First-principles data

Compound  Case  Functional  Remark  Highest occupied level of the slab's upper half (relative to vacuum) [eV]  Lowest unoccupied level of the slab's upper half (relative to vacuum) [eV]
tetragonal SrTiO3(001) with a SrO top layer, originally bare, after O-to-Cl substitution of 2.5 O per nm² at 2 Cl per replaced O  1.21 nm^2 surface supercell  r2SCAN+rVV10  a rebuilt layer, which a real surface needn't reach  -6.86  -4.24
initially clean bixbyite In2O3(111) after adsorption of 6.8 HCl/nm²  1.78 nm^2 surface supercell  r2SCAN+rVV10  a rebuilt layer, which a real surface needn't reach  -8.14  -5.20
GaN(10-10), with one NH2 on each top Ga and one H on each top N, after adsorbing 2.0 HCl per nm²  0.99 nm² cell  HSE06//r2SCAN+rVV10  -  -6.75  -3.15
fluorinated anatase TiO2(001) (4.7 terminal F per nm²) with 6.2 HF per nm² adsorbed on it  1.28 nm^2 surface supercell  HSE06//r2SCAN+rVV10  a rebuilt layer, which a real surface needn't reach  -8.98  -5.29
rearranged OH-terminated amorphous Ta2O5 after adsorption of 4.7 HCl/nm²  1.27 nm^2 surface supercell  r2SCAN+rVV10  a rebuilt layer, which a real surface needn't reach; one patch of a glass that a learned potential made; the starting surface has a lower form  -7.61  -4.69
initially bare 4H-SiC(11-20), after adsorbing 7.5 HF per nm²  1.07 nm² cell  HSE06//r2SCAN+rVV10  r2SCAN+rVV10 missed its lab check on level shifts  -7.31  -3.25
a rearranged form of amorphous Al2O3 with OH, after adsorbing 0.9 HCl per nm²  1.11 nm² cell  r2SCAN+rVV10  a rebuilt layer, which a real surface needn't reach; one patch of a glass that a learned potential made  -6.03  -1.76
initially bare GaAs(110), after adsorbing 8.9 F per nm²  1.35 nm² cell  r2SCAN+rVV10  a rebuilt layer, which a real surface needn't reach; this method missed its lab check on level shifts  -6.52  -5.20
Cl-adsorbed β-Si3N4(0001) (rearranged, initially bare, 12.0 atoms/nm²)  1.50 nm^2 surface supercell  HSE06//r2SCAN+rVV10  a rebuilt layer, which a real surface needn't reach  -7.18  -3.40
initially clean hexagonal La2O3(0001) slab in which 0.8 O nm⁻² have each been replaced by 2 Cl  1.20 nm^2 surface supercell  r2SCAN+rVV10  -  -6.32  -2.06